Calculated properties

HSE06 gives Na₂FeO₄ (sodium ferrate(VI)) [Cmcm] (spins ferromagnetic) a net magnetic moment μ of 0.29 Bohr magnetons per atom.

PBEsol gives CsCu₂Cl₃ [Cmcm] (+1.5% biaxial strain in the (001) plane) a directional harmonic mean hole mass ⟨1/mh*⟩⁻¹ of 3.183 mₑ, a ΔE vs. the undeformed cell of 0.266 meV/atom and a mean biaxial stress (tension positive) of 0.241 GPa.

MACE-MPA-0+D3(BJ) (machine-learned potential) gives Mg₂AsCl [P3m1] (+2.4% biaxial strain in the (0001) plane) (remark: without LO-TO splitting) a highest-frequency Γ mode without LO–TO splitting of 318 cm⁻¹.

SevenNet-0+D3(BJ) (machine-learned potential) predicts that AlB2N3 [P-6m2] has an average volume per atom of 10.0 Å^3/atom.

PBE gives ZrTi₃NbN₅ [I4mm] (+3% biaxial strain in the (001) plane) a lattice constant a of 3.185 Å, a lattice constant c of 21.51 Å, a mass per unit volume of 6.053 g/cm^3, an average nearest-neighbor distance of 2.103 Å, a minimum first-shell distance around Ti of 2.050 Å and a longest Ti bond length in the first coordination shell of 2.252 Å.

PET-OMAD-S (machine-learned potential) gives Re₂MoO₉ [Cmmm] a B0 of 181 GPa.

PBE predicts that matlockite-type SrFBr [P4/nmm] (-3% uniaxial strain along [110], other dimensions held) has a calculated electronic band gap of 5.15 eV.

PBEsol gives In₆Sn [C2/m] (+1.5% biaxial strain in the (001) plane, other dimensions held) an average nearest-neighbor distance of 3.244 Å, a minimum first-shell distance around Sn of 3.244 Å and a longest Sn bond length in the first coordination shell of 3.470 Å.